Computed values

When LuAl2CNO (R-3m) is calculated with r2SCAN, the computed direct band gap is 1.625 eV.
When La12AlSn3 (P4/mmm) is calculated with BEEF-vdW, the volume per atom is 32 Å³/atom.
When V2GeO6 (C2/m) (spins ferromagnetic) is calculated with MS-B86bl, the net magnetization is 0.2 μB per atom.
We ran PBEsol on Mg6TeSe5 (C2/m) and found that its lowest Γ-point phonon frequency excluding acoustic modes (imaginary reported as negative) is 69.24 1/cm.